First-principles data

According to HSE, the Ta–Sr complex (Ta_Hf–Sr_Hf) in baddeleyite-type HfO2 (charge 0, spin 1/2, about C1 symmetry, nucleus: O with 2 Hf at 2.03 to 2.09 Å, 1 O at 2.08 Å and 1 Sr at 2.37 Å, with the most spin) has a principal ¹⁷O hyperfine value (smallest in size) of 33.8 MHz, a principal ¹⁷O hyperfine value (middle in size) of 35.6 MHz, a principal ¹⁷O hyperfine value (largest in size) of -234 MHz and a core-polarization part of the isotropic ¹⁷O hyperfine coupling of 76.9 MHz. At the HSE level, a W atom occupying a Zr lattice site in monoclinic ZrO2 (charge -1, spin 3/2, about C1 symmetry, nucleus: O with 3 Zr at 2.14 to 2.25 Å and 1 W at 2.15 Å, 2.15 Å from the atom with the most spin) shows a principal ¹⁷O hyperfine value (smallest in size) of -0.06 MHz, a principal ¹⁷O hyperfine value (middle in size) of 0.34 MHz, a principal ¹⁷O hyperfine value (largest in size) of 3.91 MHz and a core-polarization part of the isotropic ¹⁷O hyperfine coupling of 0.89 MHz. According to HSE, the Zn–Si complex (Zn_Al–Si_Al) in α-Al2O3 in R-3c, rhombohedral (charge +1, spin 1/2, about C1 symmetry, nucleus: O with 3 Al at 1.87 to 1.95 Å and 1 Zn at 1.92 Å, 3.91 Å from the atom with the most spin) has a principal ¹⁷O hyperfine value (smallest in size) of 6.18 MHz, a principal ¹⁷O hyperfine value (middle in size) of 6.24 MHz, a principal ¹⁷O hyperfine value (largest in size) of -83.6 MHz and a core-polarization part of the isotropic ¹⁷O hyperfine coupling of 25.0 MHz.